Q: What does GGA-PBEsol give for In2CuAgPt4 in P4/mmm?
A: The density of states N(E) averaged over approximately E_F ± 0.2 eV is 0.235 states/eV per atom.

Q: What does GGA-PBEsol give for HgNb in Pmma (in the unit cell of NbRh)?
A: The density of states N(E) averaged over approximately E_F ± 0.2 eV is 0.737 states/eV per atom and the ⟨v_F⟩ is 3.728 10⁵ m/s.

Task: estimate the optB88-vdW result for ZrSnS2Se2 in P2/m (+3% biaxial strain in the (100) plane) (remark: doubtful: the average over energy may be far from the value at the Fermi level itself, and can even change the other way).
Answer: density of states N(E) averaged over approximately E_F ± 0.2 eV 0.213 states/eV per atom

Q: What does r2SCAN+SOC give for TaGe in I-4m2?
A: The density of states N(E) averaged over approximately E_F ± 0.2 eV is 0.527 states/eV per atom.

Q: What does GGA-PBEsol give for WAs in I41md?
A: The density of states N(E) averaged over approximately E_F ± 0.2 eV is 0.628 states/eV per atom, the ⟨v_F⟩ is 4.102 10⁵ m/s, the isotropic shear modulus μ (Hill approximation) is 86.61 GPa, the E_Hill is 229.9 GPa, the single-crystal elastic constant C11 is 332.7 GPa and the single-crystal elastic constant C12 is 199.4 GPa.

Task: estimate the GGA-PBEsol result for Au2Ni5 in C2/m ((001) plane strained biaxially by -1%).
Answer: density of states N(E) averaged over approximately E_F ± 0.2 eV 1.747 states/eV per atom, spin polarization near the Fermi level -78.12 % and largest single-site spin moment (m_max) 0.560 μB

Task: estimate the r²SCAN result for Al2Nb3ZrC2 in P3m1 (external pressure of 1.5 GPa).
Answer: density of states N(E) averaged over approximately E_F ± 0.2 eV 0.368 states/eV per atom

Task: estimate the MS2 result for MnReYbSb2 in P3m1 (external pressure of 1 GPa) (remark: 4f moments left out).
Answer: density of states N(E) averaged over approximately E_F ± 0.2 eV 0.470 states/eV per atom, spin polarization near the Fermi level 36.12 % and largest single-site spin moment (m_max) 3.168 μB